| compound | symmetry | system | functional | result |
|---|---|---|---|---|
| TlScNa2Cl6 | R3 | - | DFT-HSE06 | calculated width of the largest electronic gap close to EF 4.764 eV; calculated energy separation between the highest filled and lowest empty states 4.764 eV |
| Bi2AuPt | R-3m | neutral vacancy on the Au sublattice (VAu), 28-atom cell | DFT-r2SCAN | mean density of states in a window of roughly ±0.4 eV centred on EF 0.428 states/eV per atom |